Simulation summary

[optB86b-vdW on r2SCAN geometries] TaSi2 (space group #180), Nb in solid solution, chemical-potential range limited by precipitation of the pure elements or by vacancies forming spontaneously, without other compounds as competing phases (remark: the same calculation in r2SCAN missed its lab check; this route is in doubt): equilibrium activation energy of diffusion by Ta vacancies, from its most stable site (Ta-rich) = 8.46 eV, equilibrium activation energy of diffusion by Ta vacancies, from its most stable site (Si-rich) = 7.10 eV
[PBEsol on r2SCAN geometries] TaN (space group #189), Zr in solid solution, chemical-potential range limited by precipitation of the pure elements or by vacancies forming spontaneously, without other compounds as competing phases (remark: the same calculation in r2SCAN missed its lab check; may not be converged with the cell's size; this route is in doubt): equilibrium activation energy of diffusion by Ta vacancies, from its most stable site (Ta-rich) = 6.80 eV, equilibrium activation energy of diffusion by Ta vacancies, from its most stable site (N-rich) = 4.11 eV
[PBEsol on r2SCAN geometries] TaC (space group #225), Os in solid solution, chemical-potential range limited by precipitation of the pure elements or by vacancies forming spontaneously, without other compounds as competing phases (remark: the same calculation in r2SCAN missed its lab check): equilibrium activation energy of diffusion by Ta vacancies, from its most stable site (Ta-rich) = 7.90 eV, equilibrium activation energy of diffusion by C vacancies, from its most stable site (Ta-rich) = 5.95 eV, equilibrium activation energy of diffusion by Ta vacancies, from its most stable site (C-rich) = 7.47 eV, equilibrium activation energy of diffusion by C vacancies, from its most stable site (C-rich) = 7.24 eV
[optB86b-vdW on r2SCAN geometries] Ta2C (space group P-3m1), dissolved Be, rich limits set by the pure elements or spontaneous vacancies, ignoring other compounds (remark: the same calculation in r2SCAN missed its lab check): equilibrium activation energy of diffusion by Ta vacancies, from its most stable site (Ta-rich) = 9.59 eV, equilibrium activation energy of diffusion by Ta vacancies, from its most stable site (C-rich) = 7.34 eV